Calculated properties

Fe3RhNi8 (C2/m); DFT-PBEsol; DOS near EF (about ±0.4 eV) 0.907 states/eV per atom; spin polarisation near the Fermi level -46.57 %; largest atomic spin magnetic moment 2.854 μ_B
Ba3SrGe2O6 (P-3m1), biaxially strained by +2% in the (10-10) plane, cell otherwise fixed; rSCAN; calculated lowest direct band-gap energy E_dir 2.486 eV
β-acetonitrile (C2H3N), ε_[010] = +4.5%, uniaxial; r²SCAN+D3(BJ); strain energy per atom 0.977 meV per atom; uniaxial stress (tension positive) 0.698 GPa
CaRuSi3 (Cmmm); DFT-PBEsol (remark: without LO-TO splitting); top zone-centre optical mode 472 1/cm
Ti8C2N3 (C2/m), under 12 GPa; WC; DOS near EF (about ±0.4 eV) 0.492 states/eV per atom
Hg2Mg4S3Se3 (P3m1); DFT-r2SCAN; formation energy -1.09 eV/atom
Li2HgSiS2Se2 (Fmm2); PET-OMat-S+D3(BJ) (machine-learned potential); formation energy -0.84 eV/atom
Cs2TlAlCl6 (Fm-3m), biaxially strained by +1.5% in the (111) plane, cell otherwise fixed; DFT-PBEsol; mh* (harmonic average over directions) 1.304 m₀; strain energy per atom 1.640 meV per atom; mean biaxial stress (tension positive) 0.674 GPa
PdAgSn6 (P-1); DFT-PBEsol; lowest zone-center optical phonon frequency (negative if imaginary) 18.88 1/cm
IrAlO4 (I4_1md); MACE-MPA-0 (machine-learned potential); C44 91.01 GPa; Poisson's ratio (Hill) 0.309; aggregate compressional wave velocity VP 6.142 km s⁻¹; vt (polycrystal) 3.228 km s⁻¹; elastic Debye temperature θD 497.3 K
Ru3CoAl4 (I4/mmm), +1.5% biaxial strain in the (110) plane, other dimensions held; revTPSS; DOS near EF (about ±0.2 eV) 0.676 states/eV per atom
Ta2TiNb12 (I4/m); PET-MAD-S 1.6 (machine-learned potential); atomic volume 18.2 Å3/atom